Calculated properties

* the reaction H2O* → OH* + H* on Rh(211) precovered with 1.7 acac per nm², 1.78 nm² cell, acac: acetylacetonate: RPBE//rev-vdW-DF2 (remark: the clean surface's cell may differ in width) transition-state destabilisation relative to the clean surface, both energies referenced to the gas (positive = less stable) 0.05 eV
* H2* → 2 H* on acac-precovered Ir(211) (2.2 acac/nm²), 1.82 nm² cell, acac: acetylacetonate: rev-vdW-DF2 (remark: this method missed its lab check on clean surfaces' barriers; the saddle is mainly another motion than the bond's breaking; the clean surface's value is doubtful; the clean surface's cell may differ in width) transition-state destabilisation relative to the clean surface, both energies referenced to the gas (positive = less stable) 0.05 eV
* surface reaction H2(ad) → 2 H(ad) on Mo(321) with coadsorbed cyclopentadienyl at 2.4 nm⁻², 1.67 nm² cell: optB88-vdW//rev-vdW-DF2 (remark: the same calculation in rev-vdW-DF2 missed its lab check on clean surfaces' barriers; the layer has a lower arrangement that the search missed; the clean surface's cell may differ in width) transition-state destabilisation relative to the clean surface, both energies referenced to the gas (positive = less stable) 0.08 eV
* formation of CH3* and OH* from CH3OH* on ruthenium (10-15) precovered with C2H5 at an areal density of 5.9 × 10¹⁴ cm⁻², 1.35 nm² cell: r2SCAN+rVV10//rev-vdW-DF2 (remark: the same calculation in rev-vdW-DF2 missed its lab check on clean surfaces' barriers; the layer has a lower arrangement that the search missed; the search may have missed a lower arrangement of the layer; the clean surface was searched harder than the layer) transition-state destabilisation relative to the clean surface, both energies referenced to the gas (positive = less stable) 0.79 eV
* the reaction Si2H6* + Cl* → SiH3SiH2* + HCl* on Si-terminated PtSi(011) (axes b < a < c) precovered with 6.3 Cl per nm², 1.58 nm² cell: optB88-vdW//rev-vdW-DF2 (remark: the same calculation in rev-vdW-DF2 missed its lab check on clean surfaces' barriers; the barrier may be too high, as the path starts above the reactants' lowest state; the surface itself rearranges; the layer rearranges into a higher form than its reference, and a lower one may exist; the clean surface's value is doubtful) transition-state destabilisation relative to the clean surface, both energies referenced to the gas (positive = less stable) 2.16 eV
* the reaction SiH3N(CH3)2* → SiH2N(CH3)2* + H* on Co/Si-terminated CoSi(100) precovered with 13.7 Si per nm², 1.17 nm² cell: r2SCAN+rVV10//rev-vdW-DF2 (remark: the same calculation in rev-vdW-DF2 missed its lab check on clean surfaces' barriers; the slab's lower magnetic state isn't used; it binds differently on the clean surface) transition-state destabilisation relative to the clean surface, both energies referenced to the gas (positive = less stable) 1.96 eV
* decomposition of SiH2Cl2* to SiHCl2* + H* over silicon-terminated TaSi2(10-12) with preadsorbed fluorine (15.7 atoms/nm²), 1.53 nm² cell: optB88-vdW//rev-vdW-DF2 (remark: the same calculation in rev-vdW-DF2 missed its lab check on clean surfaces' barriers; the layer has a lower arrangement that the search missed; the surface itself rearranges; counts from the reactant's rearranged layer; the search may have missed a lower arrangement of the layer; may include a further rebuilding of the surface; it binds differently on the clean surface) transition-state destabilisation relative to the clean surface, both energies referenced to the gas (positive = less stable) 1.97 eV
* surface reaction SiH3CH3(ad) → SiH2CH3(ad) + H(ad) on the Si termination of C54-TiSi2(111) in the presence of 17.6 preadsorbed Ti atoms per nm², 1.36 nm² cell: r2SCAN+rVV10//rev-vdW-DF2 (remark: the same calculation in rev-vdW-DF2 missed its lab check on clean surfaces' barriers; the program warned about an electronic state; it binds differently on the clean surface; the clean surface's value is doubtful) transition-state destabilisation relative to the clean surface, both energies referenced to the gas (positive = less stable) -1.88 eV
* reaction AlH(CH3)2* → Al(CH3)2* + H* on Al/Sc-terminated Al3Sc(111) precovered with 2.5 (MeCp) per nm², 2.03 nm² cell: optB88-vdW//rev-vdW-DF2 (remark: the same calculation in rev-vdW-DF2 missed its lab check on clean surfaces' barriers; the surface itself rearranges; the layer rearranges into a higher form than its reference, and a lower one may exist; may include a further rebuilding of the surface; the clean surface was searched harder than the layer; the clean surface's cell may differ in width) transition-state destabilisation relative to the clean surface, both energies referenced to the gas (positive = less stable) 0.58 eV
* Al(CH3)2Cl* → Al(CH3)2* + Cl* over Al-terminated RuAl(100) in the presence of 6.5 CH3 per nm², 1.07 nm² cell: RPBE//rev-vdW-DF2 (remark: the saddle has no imaginary mode on a rigid slab; the layer rearranges into a higher form than its reference, and a lower one may exist; it binds differently on the clean surface) transition-state destabilisation relative to the clean surface, both energies referenced to the gas (positive = less stable) 3.02 eV
* SiH3Cl* → SiH3* + Cl* on CsCl-type RuSi(110), Ru/Si termination, 16.5 Ru per nm² precoverage, 0.97 nm² cell: rev-vdW-DF2 (remark: this method missed its lab check on clean surfaces' barriers; the surface itself rearranges; the program warned about an electronic state; only an estimate, as no saddle converged; a reactant or product has no intact minimum; it binds differently on the clean surface) transition-state destabilisation relative to the clean surface, both energies referenced to the gas (positive = less stable) 0.68 eV